Compound, Symmetry, Case, Method, Remark, Result
reaction Ni(CH2CHCH2)(Cp)* → Ni(CH2CHCH2)* + (Cp)* on Al/Ni-terminated NiAl(110) precovered with 2.1 CH2CHCH2 per nm², -, 0.94 nm² surface supercell, r2SCAN+rVV10//rev-vdW-DF2, the same calculation in rev-vdW-DF2 missed its lab check on clean surfaces' barriers; a lower path may have been missed; DFT didn't follow the whole path, Ea from the adsorbed reactant 1.29 eV; transition-state energy relative to the gas-phase reactant 0.51 eV
Ta2Be, I4/mcm, -, PBEsol + Boltzmann transport, the same calculation in r2SCAN missed its lab check; the mean free path is too short for Boltzmann transport to be reliable, "electrical resistivity due to phonon scattering at 673 K, current along a 97.6 μΩ·cm; phonon-limited electrical resistivity along c at 673 K 57.1 μΩ·cm; direction-averaged phonon-limited resistivity at 673 K 79.0 μΩ·cm"
"second transition state in the aqueous cleavage of the Si-O bond of Si(CH3)-O at a corner of the cage Si4O6, whose other corners bear H (a cluster model of a low-k organosilicate) by HF2⁻", -, "3 further explicit waters, etchant at 1 mol/L, associative path; at this point: Si-O breaks and 2 H transfers", ωB97M-V/SMD//B3LYP-D4, -, Si-O Wiberg bond order (bond to the leaving group) 0.29; IAO partial charge of the central Si 1.81 e; q_IAO(leaving O) -1.04 e
2H-WS2, -, rhenium replacing tungsten, HSE06, -, "shortest Re–S separation, defect charge 0 2.35 Å; off-center distance of the Re dopant, charge state 0 0.14 Å; shortest Re–S separation, defect charge -1 2.32 Å; off-center distance of the Re dopant, charge state -1 0.29 Å"
"freestanding Hf0.5Zr0.5O2 membrane with (100) faces and 6 cation layers, derived from the monoclinic P21/c polymorph", -, "alternating Hf/Zr planes, optimized in-plane lattice constants, areas from the as-cut cell, no adsorbates", HSE06 on r2SCAN+rVV10 geometries, not checked against measurements; the k-mesh can miss a band edge, ionization energy averaged over both surfaces 8.27 eV; mean of the top- and bottom-surface EAs 3.22 eV; computed band gap (counting any surface states) 5.05 eV
BeTe, F-43m, "(111) nanotwin three interplanar spacings thick, upper and lower faces combined", HSE06 on r2SCAN geometries, not checked against measurements, fault energy per unit area 23.1 mJ/m²
pristine RuAl (110) facet, -, "Si atom (in SiH; bonded to H, and to 2 Ru of the surface) of reacted SiH2 (split into SiH (on Ru) and H (on Ru)), surface concentration Γ = 1.00 nm⁻²", PBEsol ΔSCF on r2SCAN+rVV10 geometries, "its lab check passed, but had no case like this; other products may be lower", Si 2p3/2 core-level binding energy relative to EF (calibrated against one experimental peak) 99.34 eV
amorphous InGaZnO4, -, "O atom (bonded to 2 In and 2 Zn; 3.61 Å from the defect) at interstitial H (charge -1; as a hydroxyl; nearest metals In at 2.6 Å, Zn at 2.6 Å, Ga at 2.7 Å, Ga at 2.8 Å and In at 3.0 Å)", HSE06 on r2SCAN geometries, "such values missed their lab check; a learned potential made the glass; metals trap two of the electrons, and in HSE06 such forms are almost never as stable as charge +1; includes a lasting rearrangement of the glass", ¹⁷O quadrupolar coupling constant C_Q 1.67 MHz